DFT results

1. Cl-covered Si(111) at 11.7 Cl atoms/nm², starting from the clean (2×2) reconstruction with adatoms and rest atoms, surface unit cell of 1.53 nm²: r2SCAN+rVV10 (remark: a rebuilt layer, which a real surface needn't reach; from a provisional projection) average back-bond ICOHP to Si before surface modification (bonds that stay intact, surface Si that receives 1 added Cl) -5.17 eV, mean ICOHP per intact Si–Si back bond in the modified surface, surface Si carrying 1 added Cl -5.53 eV